formula, space group, lab value, functional, result
AuGa3O6, P21/m, -, DFT (r2SCAN), calculated least direct gap 1.42 eV
PdRb2Se2, "Immm, no. 71", -, hybrid DFT (HSE06), calculated least direct gap 2.48 eV
NaReSiO6, P-1, -, DFT (r2SCAN), calculated least direct gap 4.08 eV
Ag2CdGeO4, "Pc, no. 7", -, DFT (r2SCAN), calculated least direct gap 0.45 eV
NiSc2O4, Pnma, -, r2SCAN+U, calculated least direct gap 2.96 eV
As2F4O3, "C2/c, no. 15", -, hybrid DFT (HSE06), calculated least direct gap 4.48 eV
Bi2Mg10Te7, "Imm2, no. 44", -, hybrid DFT (HSE06), calculated least direct gap 2.11 eV
CrO4W, "I41md, no. 109", -, hybrid DFT (HSE06), calculated least direct gap 1.37 eV; density 7.84 g/cm³; energy above competing phases 66 meV/atom
h-BN-type OZn, "P63/mmc, no. 194", "OZn (hexagonal, P63mc): band gap 3.3 eV", DFT (r2SCAN), calculated least direct gap 1.52 eV
BClK4N2, "Pmm2, no. 25", -, DFT (r2SCAN), calculated least direct gap 1.37 eV
CrNbO5, P21, -, r2SCAN+U+rVV10, calculated least direct gap 1.52 eV
BN3Zn3, "P-6, no. 174", -, DFT (r2SCAN), calculated least direct gap 1.48 eV